Within r2SCAN+rVV10, orthorhombic hydrogen selenide (H2Se) (Pbcm) is found to have a hole effective mass along the b axis of 1.4 m_e, a hole mass parallel to the c-axis of 1.9 m_e and an effective hole mass parallel to a of 2.5 m_e. Ca3SnBr8 (R-3m) was studied in r2SCAN+rVV10, where its valence-band hole effective mass within the ab plane equals 2.0 m_e. Within r2SCAN+U, triclinic O6Sc2VZn (P1) is found to have a hole eff. mass (11° from [01−1]) of 9.5 m_e, a hole eff. mass (16° from [111]) of 12 m_e and a hole effective mass at 15° from the a axis of 45 m_e. Within r²SCAN, 3R-silver indium oxide is found to have a valence-band hole effective mass within the ab plane of 1.2 m_e and a hole mass parallel to the c-axis of 1.7 m_e. triclinic ordered Cs0.5Rb0.5FeBr4 (P-1) was studied in r2SCAN+U+rVV10, where its hole mass m_h at 11° off the b-axis equals 2.5 m_e, its hole eff. mass (8° from bc-plane normal) equals 6.7 m_e and its valence-band hole effective mass at an angle of 10° to c equals 7.8 m_e. LiCaMgSiN3 (C2/m) was studied in r²SCAN, where its m* of holes at 41° from the normal to (001) equals 0.59 m_e, its hole effective mass along the b axis equals 1.3 m_e and its hole effective mass at 41° from the a axis equals 6.5 m_e. Within r2SCAN+rVV10, triclinic C12H14N2NiO8 (P-1) is found to have a hole eff. mass (10° from [01−1]) of 10 m_e and a hole eff. mass (12° from [011]) of 14 m_e. MgMnV2O6 (C2/c) was studied in r2SCAN+U, where its hole eff. mass (9° from bc-plane normal) equals 2.3 m_e, its valence-band hole effective mass at an angle of 9° to c equals 2.6 m_e and its hole effective mass along the b axis equals 3.2 m_e.